Calculations on orthorhombic C3Si5 (space group Amm2, no. 38) with PBEsol yield a formation energy of 0.46 eV/atom.
With PBE, we obtain for a sheet of CuF2 (+2.4% biaxial strain in its plane) an electron affinity of 6.87 eV.
With HSE06, we obtain for SnGeTi2O8 (space group Pmmm) (+1.6% uniaxial strain along [001], other dimensions held) (remark: doubtful: it includes the strain energy of another functional's geometry) an energy relative to the unstrained cell of 5.620 meV/atom.
Calculations on orthorhombic Hf2S3Te (space group Ima2, no. 46) with r²SCAN (remark: doubtful: the gap is so narrow that the bands may be inverted) yield an electron effective mass of 0.47 m_e.
Calculations on orthorhombic GeSc2Se2Te2 (space group Imm2, no. 44) (-0.5% strain applied along the [010] axis) with PBEsol yield a volume of 25.2 Å³/atom.
With PBE+D3, we obtain for Al3InP4 (space group P-43m) (+0.5% biaxial strain in the (001) plane) (remark: without LO-TO splitting) a highest zone-center phonon of 423 cm-1.
With PBEsol, we obtain for monoclinic HfZr2N3 (space group C2/m, no. 12) (ordered C2/m structure with 50% unlike-atom pairs) a volume of 11.6 Å³/atom.
With r²SCAN, we obtain for orthorhombic Cr2MoO6 (space group Aea2, no. 41) a magnetic moment of 0.67 μB/atom.
Calculations on cubic ZrNF (zirconium nitride fluoride) (space group F-43m, no. 216) (-0.5% strain applied along the [001] axis) with PET-OMat-S (machine-learned potential) yield a volume of 11.7 Å³/atom.
Calculations on monoclinic SiGe (space group Cm, no. 8) (under 1.5 GPa pressure) with Tersoff (force field) yield a volume of 20.9 Å³/atom.
Calculations on monoclinic Fe3Ni2 (space group C2/m, no. 12) (+2.4% (100) biaxial strain) with PBEsol (remark: doubtful: the cells may differ in a second way, such as a distortion that only some of them made, so their differences needn't come from the stated change) yield a density of states within about 0.2 eV of the Fermi level of 0.908 states/eV per atom, a spin polarisation near the Fermi level of -47.80 % and an energy relative to the unstrained cell of 4.142 meV/atom.
With PBE+D3(BJ), we obtain for orthorhombic SiS2 (space group Ibam) (+2.4% biaxial strain in the (001) plane) a hole mass (harmonic mean over directions) of 1.713 m_e, an energy relative to the unstrained cell of 1.963 meV/atom and a mean in-plane stress, positive in tension of 0.499 GPa.
Calculations on orthorhombic NbW3Si8 (space group Cmmm, no. 65) (+1% strain applied along the [010] axis) with PBEsol yield a longest distance from Si to its first shell of neighbours of 2.665 Å and a mean transverse strain of -0.200 %.
Calculations on monoclinic Ta3V4ReO20 (space group Pm, no. 6) with PBE+U yield a volume of 16.9 Å³/atom.
With PBE0@PBE, we obtain for Mo4SSe5Te2 (space group P3m1) (+1.6% biaxial strain in the (0001) plane, other dimensions held) a calculated band gap of 1.38 eV.
With r²SCAN, we obtain for CuIn2SnO6 (space group P-6m2) (+0.5% biaxial strain in the (0001) plane) a lattice constant a of 3.555 Å, a lattice constant c of 11.52 Å, a density of 6.687 g/cm³, a mean distance to the nearest neighbour of 2.014 Å, a shortest distance from O to its first shell of neighbours of 1.920 Å and a longest distance from O to its first shell of neighbours of 2.052 Å.